When a complex of Mg on the Si site and F at an interstitial site in 4H-carborundum (4H polytype, charge +1, spin 1, on the quasi-cubic site of Si, about Cs symmetry, nucleus: Si with 4 C at 1.85 to 1.89 Å, 1.85 Å from the atom with the most spin, mean of 2 alike, the higher in isotropic coupling's size of 2 such) is calculated with PBEsol on HSE06 geometries (remark: the isotropic part lacks core polarization), the isotropic hyperfine interaction with the ²⁹Si nucleus is 9.00 MHz and the anisotropic part b of the silicon-29 hyperfine interaction (where A∥ = a + 2b) is -0.33 MHz. We ran PBE0-D3(BJ)/SMD//B3LYP-D4 on Si–O bond scission in aqueous Si(OSiH3)(OH)2-OH, a molecular model of SiO2, by H2O with the aid of H3PO4 (3 extra explicit H2O, [etchant] = 1 M, associative pathway) (remark: this method missed its lab check; in ωB97M-V/SMD it lies below a neighboring minimum, so is no barrier from that side) and found that its Gibbs free energy of the first transition state (Si-O bond formation and H transfer) relative to the separated reactants at 25 °C is 64.5 kJ mol⁻¹ and its ΔG‡ of TS2 (Si–O scission with 2 H transfers, 25 °C) measured from the separated reactants is 73.9 kJ mol⁻¹.